Calculated properties

[r2SCAN+rVV10] HgZn3Se4 [I-42m]: E_f = -0.67 eV per atom
[r2SCAN+U] MnAlZr2O5N [P31m] (remark: the magnetic order is undecided): largest local moment = 3.95 μB, μ_0M_s = 0.00 T, min(E_non-FM) − E_FM = -100 meV per magnetic atom
[r2SCAN] MnCo2Ga3Ge2 [R-3m]: crystallographic density D_x = 7.43 g cm⁻³, formation energy ΔE_cp relative to the most competing phases = 141 meV atom⁻¹, atomization energy per atom = 3.66 eV per atom, density of states at the Fermi level = 0.47 per eV per atom
[HSE06] RuO2F [C2/c]: cell volume per atom = 12.0 A^3/atom